DFT results

Crystal  Space group  System  Theory  Remark  Result
interstitial O in amorphous InGaZnO4 (cooled at 270 K/ps)  -  at a site where it rests at charge 0 as a peroxide ion, with O bonded to In at 2.16 Å, In at 2.19 Å, Zn at 2.37 Å, and O bonded to Zn at 1.96 Å, Zn at 2.06 Å  HSE06  a learned potential made the glass; not checked against measurements, and a related check on crystals missed; a single hole may be bound too weakly; one site in one model; a lower form of another sort isn't counted  effective electron–electron correlation energy U -0.99 eV
adsorbed AlCl3 on Al-terminated Al3Ti(110)  -  -  detailed balance with unit sticking on RPBE//rev-vdW-DF2  the same calculation in rev-vdW-DF2 missed its lab check on binding energies  common logarithm of the desorption rate coefficient k_des in s⁻¹ at 200 °C 4.2; common logarithm of the desorption rate coefficient k_des in s⁻¹ at 300 °C 6.3; common logarithm of the desorption rate coefficient k_des in s⁻¹ at 400 °C 7.7
reaction Cu(CH3N(CH3)CH2C(CH3)O)(dmap)* → Cu(dmap)* + CH3N(CH3)CH2C(CH3)O* on Cu(111)  -  dmap: 1-dimethylamino-2-propoxide  optB88-vdW//rev-vdW-DF2  this method puts whole depositions too far uphill  Δ_rE for separately adsorbed species 0.13 eV
O vacancy with added H near the interface of SiO2 on Si(001) (model 2)  -  in the silicon, 0.8 Å away from interface 1  HSE06  one site in one model; not checked against measurements  E_b (positive if bound) vs. H_i at a depth of 7.0 Å in Si, at E_F = E_v(Si) 0.70 eV
AlCl3 adsorbate on OCH3-modified α-cristobalite SiO2(101) (OCH3: 4.9 nm⁻²)  -  associative (non-dissociative) adsorption at 0.61 nm⁻²  RPBE-D3//r2SCAN+rVV10  not checked against measurements; counts from the monomer, though the vapour can be largely dimers; at best metastable, as a reacted form is lower in r2SCAN+rVV10  electronic adsorption energy ΔE_ads, exothermic negative -1.30 eV
extra Cu atom in organosilicate glass (SiCOH) whose bridges are one-quarter CH2  -  averaged over the lowest-energy site in each cell  PBEsol on r2SCAN geometries  not checked against measurements; the glass is a bond-switching model; an electronic state is unsure; inside a band  ε(2+/1+) − E_v -0.86 eV
loss of one H atom from adsorbed CH2CH to the surface, forming CH2C* and H*, on Si-terminated MoSi2(112) in the tetragonal phase  -  -  RPBE//rev-vdW-DF2  not checked against measurements; the surface itself rearranges  Δ_rE for separately adsorbed species 0.10 eV
amorphous Al2O3 surface with 7.2 OH nm⁻²  -  etch step *Al + *OH + HF(g) + H2O(g) → *Al-F + H2O(g) + H2O(g) (HF turning OH into H2O, with H2O as the proton's relay), 1.11 nm² surface cell  rev-vdW-DF2//r2SCAN+rVV10  not checked against measurements; a lower path may exist; one patch of a glass that a learned potential made; the surface is metastable, as it has a lower form  energy barrier from the adsorbed state 0.51 eV; E_TS − E_separated reactants -1.00 eV; barrier for the reverse step, starting from the adsorbed products 0.42 eV
Me-amd-covered Ni/Si-terminated NiSi(111)  -  1.16 nm² cell, Me-amd: N,N'-dimethylacetamidinate  r2SCAN+rVV10//rev-vdW-DF2  not checked against measurements  integral formation energy per adsorbate at 0.9 nm⁻² coverage, vs. CH4(g), NH3(g) and H2(g) 2.70 eV; integral formation energy per adsorbate at 1.7 nm⁻² coverage, vs. CH4(g), NH3(g) and H2(g) 2.90 eV; integral formation energy per adsorbate at 2.6 nm⁻² coverage, vs. CH4(g), NH3(g) and H2(g) 2.99 eV; integral formation energy per adsorbate at 3.5 nm⁻² coverage, vs. CH4(g), NH3(g) and H2(g) 3.42 eV
amorphous Si3N4 with surface densities of 4.3 NH2 and 4.3 NH per nm²  -  reaction [C2H3O2]* + Ru(dmpd)2 → dmpd* + [C2H3O2]Ru(dmpd) (Ru(dmpd)2 = bis(2,4-dimethylpentadienyl)ruthenium) at a full inhibitor layer of acetic acid (bound by AcOH + NH2* → C2H3O2* + NH3; 4.3 per nm²), supercell area 1.16 nm², p_gas = 10 Pa  transition-state theory on optB88-vdW//r2SCAN+rVV10  not checked against measurements; from a constrained structure, not a true saddle; its edge-sharing tetrahedra may be unusually reactive; one patch of a glass that a learned potential made; the final products' energy is unknown; the slab has a lower form; with estimated vibrations  common logarithm of the net per-site reaction rate in s⁻¹ at 150 °C, competition from other reactions ignored -56.8; common logarithm of the net per-site reaction rate in s⁻¹ at 250 °C, competition from other reactions ignored -46.4; common logarithm of the net per-site reaction rate in s⁻¹ at 350 °C, competition from other reactions ignored -39.2
dissociative electron attachment to gas-phase CuCl(N2) producing CuCl⁻ and N2  -  -  CCSD(T)//ωB97X-D3(BJ)  not checked against measurements  E_th (thermochemical, 0 K) -0.12 eV
gaseous PCl2(NHMe)  -  name: dichloro(methylamino)phosphine  binary-encounter-Bethe (BEB) theory on Hartree-Fock orbitals with an ωB97M-V threshold  not checked against measurements  peak electron-impact TICS 14.1 Å²; electron energy at the peak of the ionisation cross section 72 eV
gas-phase dissociation PhNMe2 → C8H10N (SMILES [CH2]N(C)c1ccccc1) + H  -  parent molecule: N,N-dimethylaniline  PBE0-D3(BJ)//ωB97X-D3(BJ)  not checked against measurements  BDE(0 K) 3.67 eV
individual iridium atom adsorbed on the (110) surface of tantalum under an equibiaxial compressive strain of 3%  -  -  PBEsol  the same calculation in r2SCAN+rVV10 missed its lab check on metal adatoms  E_ads (vs. isolated atom, negative = bound) -8.892 eV
reaction [Ru(NH3)3(H2O)3]²⁺ ⇌ [Ru(NH3)3(OH)(H2O)2]⁺ + H⁺ in aqueous solution  -  -  ωB97M-V/SMD//B3LYP-D4 with 12 explicit outer waters  this method missed its lab check; the method's mean absolute error on like measurements is 1.6 log units  acid ionization constant (pK_a) at 25 °C 9.4; standard Gibbs energy of reaction (Δ_rG°) at 25 °C 53.4 kJ/mol
diamond cubic Si  Fd-3m  vacancy of Si next to interstitial Cl, net spin 0 μB at charge +1 and 1 μB at charge 0  r²SCAN  may be a broken-symmetry spin state; such energies were too low in their lab check  vertical optical emission energy, conduction band to defect, charge +1 before capture 0.22 eV; vertical defect-to-conduction-band transition energy, initial charge 0 0.42 eV; vertical photoluminescence energy for hole capture at charge 0 0.36 eV; optical ionization energy (vertical) for hole detrapping from charge +1 0.56 eV
dissociation of adsorbed CH2CC into adsorbed CHCC and H on Mo(111)  -  -  r2SCAN+rVV10//rev-vdW-DF2  not checked against measurements  Δ_rE for separately adsorbed species -0.11 eV
an isolated pair of neutral Cl and I atoms  -  lowest electronic state found, head-on collision, by centre-of-mass energy  scalar-relativistic MP2  not checked against measurements  classical turning point at 1 eV 1.858 Å; classical turning point at 3 eV 1.779 Å; classical turning point at 10 eV 1.621 Å; classical turning point at 30 eV 1.411 Å; classical turning point at 100 eV 1.129 Å; classical turning point at 300 eV 0.847 Å
GaN(10-10) surface with one NH2 bonded to each topmost Ga atom and one H to each topmost N atom  -  reaction N-GaMe2* + NH2 → N-GaMe(CH2)* + NH3 (hydrogen abstraction by a radical; following N-H* + GaMe3 → N-GaMe2* + CH4; the grafted Ga is bonded to one N and one NH2 of the surface), 0.99 nm² supercell  rev-vdW-DF2//r2SCAN+rVV10  not checked against measurements  reaction barrier with respect to the adsorbed initial state 0.05 eV; barrier height measured from the separated reactants -0.17 eV; ΔE‡_rev (adsorbed products → TS) 0.55 eV; overall barrier E_b (biggest climb from any state to a downstream state, up to and including desorption) 0.29 eV
B on Sn's site in free-standing monolayer 1T-SnS2  -  -  HSE06  such sites, shapes and spins missed their lab check  total spin moment, charge state +2 1 Bohr magnetons; shortest B–S interatomic distance at charge +2 1.91 Å; Bader charge of the B atom in charge state +2 1.59 e; total spin moment, charge state +1 0.0 Bohr magnetons; shortest B–S interatomic distance at charge +1 1.91 Å; Bader charge of the B atom in charge state +1 1.56 e
gas-phase reaction SiMe3(NEt2) → SiMe3 + NEt2  -  -  r2SCAN-D4//PBE0-D3(BJ)  not checked against measurements  BDE at 298 K 355.6 kJ/mol
SiClI3(a) → SiI3(a) + Cl(a) step on the C49-TiSi2(021) slab terminated by Si (bulk cell with a < c < b)  -  -  r2SCAN+rVV10//rev-vdW-DF2  the same calculation in rev-vdW-DF2 missed its lab check; the path may rise further; only an estimate, as no saddle converged; further bonds break past the saddle  E_TS − E_IS, with the adsorbed reactant as initial state 0.25 eV; apparent activation energy relative to the gas-phase reactant -0.34 eV
isolated Tc⁰–Ir⁰ atom pair  -  lowest state identified, spin-unrestricted SCF  scalar-relativistic r2SCAN  spin-contaminated, so the true ground state's may differ  net unpaired electron count at an internuclear distance of 0.35 Å 0.00
Y4C5  Pbam  r2SCAN-relaxed structure, c < a < b  HSE06  -  G/A (ballistic) across (001) 0.396 ×10¹⁵ S/m²; G/A (ballistic) across (100) 0.285 ×10¹⁵ S/m²; G/A (ballistic) across (010) 0.293 ×10¹⁵ S/m²; G/A (ballistic) across (110) 0.303 ×10¹⁵ S/m²; G/A (ballistic) across (101) 0.392 ×10¹⁵ S/m²; G/A (ballistic) across (011) 0.396 ×10¹⁵ S/m²